compound  space group  case  functional  result
SrYZn2Ga2  C2/m  Sr-site La, 1 in 4  DFT-r2SCAN  substitution energy -0.27 eV
CsKPdH2 (110) surface  I4mm  6.0 Å film  TPSS  theoretical lowest direct bandgap 1.570 eV
Y2VAsO8  I-4m2  neutral O monovacancy (next to 1 V), 36-atom cell  DFT-HSE06  theoretical largest energy gap near the Fermi level 3.042 eV; theoretical E_gap (HOMO-LUMO) 1.907 eV
SrLaAgZn  Pm  -  DFT-PBEsol  density of states within about 0.4 eV of the Fermi energy 0.934 states/eV per atom; enthalpy of mixing ΔH_mix from the Amm2 end members Sr2AgZn and La2AgZn 28.94 meV/atom